Simulation summary

- CdInO2 (R-3m): r²SCAN theoretical density 6.92 g cm⁻³, cohesive energy E<sub>c</sub> 3.57 eV atom⁻¹, electronic DOS g(E<sub>F</sub>) 0.301 per eV per atom
- Ca6Mg2As2Te5 (R-3m): r²SCAN+rVV10 theoretical density 4.13 g cm⁻³, formation energy ΔE<sub>cp</sub> relative to the most competing phases 5 meV/atom, cohesive energy E<sub>c</sub> 4.03 eV atom⁻¹
- NbIn<sub>32</sub>Sn<sub>16</sub>Te<sub>15</sub> (P2, #3): r²SCAN+rVV10 theoretical density 5.63 g cm⁻³, cohesive energy E<sub>c</sub> 3.00 eV atom⁻¹
- CoCrO<sub>3</sub> (R-3, #148): r²SCAN+U theoretical density 5.79 g cm⁻³, formation energy ΔE<sub>cp</sub> relative to the most competing phases 61 meV/atom
- Ag3InF6 (P42/mcm): r²SCAN+rVV10 theoretical density 6.57 g cm⁻³, formation energy ΔE<sub>cp</sub> relative to the most competing phases 58 meV/atom, cohesive energy E<sub>c</sub> 3.55 eV atom⁻¹
- LiBa<sub>2</sub>HgPSF<sub>2</sub> (P222<sub>1</sub>, #17): r²SCAN theoretical density 5.58 g cm⁻³, formation energy ΔE<sub>cp</sub> relative to the most competing phases 90 meV/atom, cohesive energy E<sub>c</sub> 4.07 eV atom⁻¹
- Ag<sub>2</sub>Ti<sub>4</sub>O<sub>9</sub> (P-1, #2): PBEsol theoretical density 4.88 g cm⁻³, formation energy ΔE<sub>cp</sub> relative to the most competing phases 37 meV/atom
- Na<sub>2</sub>MgPd<sub>2</sub> (I4/mmm, #139): r²SCAN theoretical density 4.65 g cm⁻³, formation energy ΔE<sub>cp</sub> relative to the most competing phases 34 meV/atom, cohesive energy E<sub>c</sub> 2.73 eV atom⁻¹, electronic DOS g(E<sub>F</sub>) 0.26 per eV per atom
- Ba<sub>3</sub>Sr<sub>3</sub>ScInIr<sub>2</sub>O<sub>12</sub> (R32, #155): r²SCAN theoretical density 7.18 g cm⁻³, cohesive energy E<sub>c</sub> 5.50 eV atom⁻¹
- Ba<sub>31</sub>CaTi<sub>7</sub>SiN<sub>32</sub> (P1, #1): HSEsol theoretical density 5.87 g cm⁻³, formation energy ΔE<sub>cp</sub> relative to the most competing phases 64 meV/atom
- Mg<sub>8</sub>Ni<sub>15</sub>RhO<sub>24</sub> (Cmm2, #35): r²SCAN+U theoretical density 5.83 g cm⁻³, formation energy ΔE<sub>cp</sub> relative to the most competing phases 37 meV/atom
- KSr<sub>5</sub>Ca<sub>5</sub>GdZn<sub>6</sub>Bi<sub>12</sub> (Cm, #8): r²SCAN+rVV10 theoretical density 6.68 g cm⁻³, formation energy ΔE<sub>cp</sub> relative to the most competing phases 8 meV/atom, cohesive energy E<sub>c</sub> 3.02 eV atom⁻¹
- Hf<sub>2</sub>NI<sub>2</sub> (P-3c1, #165): r²SCAN+rVV10 theoretical density 9.30 g cm⁻³, formation energy ΔE<sub>cp</sub> relative to the most competing phases 254 meV/atom, cohesive energy E<sub>c</sub> 5.32 eV atom⁻¹, electronic DOS g(E<sub>F</sub>) 0.29 per eV per atom
- MoReC (P6<sub>3</sub>mc, #186): r²SCAN theoretical density 13.68 g cm⁻³, formation energy ΔE<sub>cp</sub> relative to the most competing phases 122 meV/atom, cohesive energy E<sub>c</sub> 6.92 eV atom⁻¹, electronic DOS g(E<sub>F</sub>) 0.73 per eV per atom
- Sc<sub>3</sub>BiAs (Pnma, #62): r²SCAN theoretical density 6.02 g cm⁻³, formation energy ΔE<sub>cp</sub> relative to the most competing phases 26 meV/atom, cohesive energy E<sub>c</sub> 4.47 eV atom⁻¹, electronic DOS g(E<sub>F</sub>) 0.71 per eV per atom
- W<sub>3</sub>Re<sub>2</sub>C<sub>4</sub> (P6<sub>3</sub>/mmc, #194): r²SCAN theoretical density 16.62 g cm⁻³, formation energy ΔE<sub>cp</sub> relative to the most competing phases 19 meV/atom, cohesive energy E<sub>c</sub> 7.84 eV atom⁻¹, electronic DOS g(E<sub>F</sub>) 0.19 per eV per atom